DFT results

[DFT-HSE06] Li3Nb3MoRu4Ge4 [R3m, No. 160]: cell volume per atom = 14.4 Å^3/atom